hexagonal Cu1 Nb1 O2 (P$\bar{6}$m2, No. 187)
functional: r²SCAN+rVV10
magnetic moment: 0.00 μB/atom